N2O on clean Ge(100)-p(2×2) with buckled dimers, coverage 0.78 per nm², reacted: split into N2 (unbound) and O (on Ge), 1 N-O bond opened / HSE06-D3//r2SCAN+rVV10 (remark: the same calculation in r2SCAN+rVV10 missed its lab check; other products may be lower) / reactive adsorption energy from the gas (negative if exothermic) -3.06 eV
MgCp2 adsorbed on dried amorphous SiO2, with strained, exposed Si and 1.4 free OH per nm², coverage 0.69 per nm², intact / rev-vdW-DF2//r2SCAN+rVV10 (remark: the same calculation in r2SCAN+rVV10 missed its lab check; partly dissociated, with a bond stretched by over 18%; one small patch, and a learned potential made the glass; the surface is metastable, as it has a lower form; at best metastable, as a reacted form is lower in r2SCAN+rVV10) / electronic adsorption energy ΔE_ads, exothermic negative -1.05 eV
gaseous GeMe3(OiPr), name: isopropoxytrimethylgermane / B2GP-PLYP-D3(BJ)//ωB97X-D3(BJ) (remark: not checked against measurements) / vertical ionization potential 9.23 eV / adiabatic ionisation potential (AIP) 8.76 eV
amorphous InGaZnO4 quenched at 3 K/ps, O atom (bonded to 2 In and 2 Zn; 3.68 Å from the defect) at an O vacancy holding two H (charge 0; as two H on metals; the missing O was bonded to 2 In and 1 Ga; nearest metals Ga at 1.9 Å, In at 2.0 Å, In at 2.5 Å, Zn at 3.1 Å and Ga at 3.4 Å) / r2SCAN (remark: such values missed their lab check; a learned potential made the glass) / oxygen-17 quadrupolar coupling C_Q -1.56 MHz / electric field gradient asymmetry parameter 0.20
Ca-substituted R3m InGaZnO4 (Zn-site fraction 6.25%, dopant density 7.7×10²⁰ cm⁻³), crystal with Ga and Zn in separate layers, periodic array of neutral dopants, at the undoped r2SCAN lattice, no spin-orbit coupling / LAK on r2SCAN geometries (remark: not checked against measurements) / conduction band velocity normalized to the undoped band's at the level one electron per dopant would reach (corrected for the dopant array's band folding) 0.99 / spectral weight of the unfolded conduction band at the level corresponding to one electron per dopant 99 % / Ca character of the conduction band at the Fermi level corresponding to one electron per dopant 0.2 % / projected weight of the undoped conduction band on the atom to be replaced, at the level one electron per dopant would reach 0.5 %
glassy Si2N2O, reaction Si-N + NH3 → Si-NH2 + H-N of one molecule with one Si-N bond, at one 1.76 Å bond picked for a low transition state, with the attacked Si bonded to 2 O and 2 N, and the leaving N to 3 Si at angles of 116° and 130° to the bond, at the transition state / r2SCAN+rVV10 (remark: a learned potential made the glass) / Si–N distance (attacked atom to leaving atom) 2.63 angstrom / distance from the molecule-derived N to the attacked Si site 1.80 angstrom / distance between the N of the molecule and the transferred H 1.04 angstrom / separation between the departing nitrogen and the hydrogen being transferred 1.86 angstrom
4-layer stack of H-MoTe2 in AbA BcB CaC AbA stacking, sites lettered from the bottom, anions in capitals, doped by two symmetric gates, carriers at 300 K, atoms held fixed, steps are vacuum above minus below, each extrapolated to the plane midway between the outermost atoms / rev-vdW-DF2 (remark: the same calculation in r2SCAN+rVV10 missed its lab check) / ΔV at nh = 3×10¹³ cm⁻² -31.5 mV / ΔV at nh = 1×10¹³ cm⁻² -90.9 mV / ΔV at nh = 0.3×10¹³ cm⁻² -145.0 mV / potential step at zero carrier density -175.9 mV / potential step at an electron density of 0.3×10¹³ cm⁻² -156.6 mV / potential step at an electron density of 1×10¹³ cm⁻² -117.9 mV
reaction in which HO2⁻ in water oxidizes the silicon–silicon bond of the Si model cluster Si(OH)3-SiH3, 1 further explicit water, etchant at 1 mol/L, multistep oxidation / ωB97M-V/SMD//B3LYP-D4 (remark: this method missed its lab check; with so few waters the separated reactants lie too high, so the etchant seems too reactive) / gas-phase electronic contribution to the activation free energy at 25 °C 38.1 kJ mol⁻¹ / continuum solvation contribution to the Gibbs energy of activation at 25 °C -7.4 kJ mol⁻¹ / zero-point energy contribution to the Gibbs free energy of activation at 25 °C -4.7 kJ mol⁻¹ / thermal enthalpy term ΔH‡_therm of the Gibbs energy of activation at 25 °C -1.1 kJ mol⁻¹ / entropy term (-TΔS) of the free energy barrier at 25 °C 3.8 kJ mol⁻¹
CCHC(a) → CHC(a) + C(a) on the iridium (111) surface / RPBE//rev-vdW-DF2 / intrinsic activation energy of the surface step, from the adsorbed reactant 1.25 eV
RuAl (space group Pm-3m), dissolved Pt, rich limits set by the pure elements or spontaneous vacancies, ignoring other compounds / PBEsol on r2SCAN geometries (remark: the same calculation in r2SCAN missed its lab check) / equilibrium activation energy Q for diffusion via Ru vacancies in the Ru-rich limit, measured from its lowest-energy site 4.18 eV / equilibrium activation energy for diffusion by the Ru vacancy mechanism, relative to its most stable site (Al-rich limit) 2.92 eV
gaseous SiI2, name: diiodosilylene / r2SCAN-D4//ωB97X-D3(BJ) / adiabatic ionisation potential (AIP) 8.46 eV
gaseous WF5(NEt2), name: (diethylamido)pentafluorotungsten / ωB97M-V//ωB97X-D3(BJ) (remark: not checked against measurements; the ion is at best metastable) / adiabatic ionisation potential (AIP) 8.99 eV
gas-phase reaction Hf(N(CH3)2)3Cp → Hf(CH3NCH2)(N(CH3)2)Cp + HN(CH3)2 / transition-state theory on PBE0-D3(BJ) with Lindemann falloff (remark: the same calculation in ωB97M-V missed its lab check on main-group rates; the saddle lies below the separated products) / log10 of the upper-bound first-order rate constant (s⁻¹) at 300 °C under 100 Pa of N2 -0.8
(Mg, Ti) co-doped layered hexagonal GaN with 4.17% Mg and 4.17% Ti on the cation sites, layers held flat, stress-free, one quasi-random Ga44Mg2Ti2N48 cell / r2SCAN+rVV10 / effective coordination number of gallium 3.6 / average bond distance of Ga to its bonded neighbors 1.945 angstrom / effective coordination number of magnesium 4.1 / average bond distance of Mg to its bonded neighbors 2.066 angstrom / effective coordination number of titanium 4.1 / average bond distance of Ti to its bonded neighbors 1.963 angstrom
otherwise adsorbate-free β2(2×4) GaAs(001), reaction Ga(CH3)2* → GaCH3* + CH3(g) (desorption of a radical) at a surface As atom at the trench's edge, 2.55 nm² cell / RPBE//r2SCAN+rVV10 (remark: not checked against measurements; includes a rearrangement of the surface) / E_des 2.60 eV
bare, unpassivated (-111) surface of the monoclinic polymorph of ZrO2, surface Zr atom (bonded to 6 O, and to O of the adsorbate; 1.3 Å below the adsorbate-free surface's top heavy atom; one of 2 alike) beside reacted acetic acid (split into C2H3O2 (on Zr) and H (on O)), coverage 0.75 per nm² / r2SCAN on r2SCAN+rVV10 geometries (remark: other products may be lower) / ground-state q_Bader(Zr) 2.67 e / net Bader charge of the core-ionized zirconium atom, core-hole charge included 2.71 e / range (max − min) of Zr 3d5/2 shifts over like atoms in the initial-state approximation 0.05 eV